DFT results

Calculations on MnNi2P2 [P2_1/m, no. 11] with r2SCAN+rVV10 yield a net moment of 0.00 μB per atom.
Calculations on Rb8Mn4F19 [P4mm, no. 99] with r2SCAN+U yield a net moment of 0.23 μB per atom.
With r2SCAN+rVV10, we obtain for La5C2I9 [P-1, no. 2] a net moment of 0.00 μB per atom.
Calculations on WFeCo2H [P4/mmm] with r²SCAN yield a net moment of 0.24 μB per atom.
Calculations on BaPt2B2 [Fddd] with r²SCAN yield a net moment of 0.00 μB per atom.
Calculations on Cs3AuTe [R-3, no. 148] with GGA-PBE yield a net moment of 0.00 μB per atom.
With r2SCANh, we obtain for La3AcN2Te3 [Cm, no. 8] a net moment of 0.00 μB per atom.
With r2SCAN+U, we obtain for K2WBr6 [I4/m, no. 87] a net moment of 0.00 μB per atom.
With GGA-PBE, we obtain for CrMn3N [P4/mmm, no. 123] a net moment of 0.12 μB per atom.
With r2SCAN+rVV10, we obtain for Fe2SbSe4Br [I4/m, no. 87] a net moment of 0.00 μB per atom.
With r²SCAN, we obtain for LiMgCo4 [F-43m, no. 216] a net moment of 1.10 μB per atom.
Calculations on ordered CoAs0.5P2.5 [C2/m, no. 12] with r²SCAN yield a net moment of 0.00 μB per atom.
With r²SCAN, we obtain for CeMgPt [P-62m, no. 189] a net moment of 0.40 μB per atom.
Calculations on LaReO2N2 [C2/c, no. 15] with HSE06 yield a net moment of 0.00 μB per atom.
With r2SCAN+rVV10, we obtain for ordered AtI0.5Cl0.5 [Pm, no. 6] a net moment of 0.00 μB per atom.
Calculations on Be3O(BO3)Br [C2, no. 5] with r2SCAN+rVV10 yield a net moment of 0.00 μB per atom.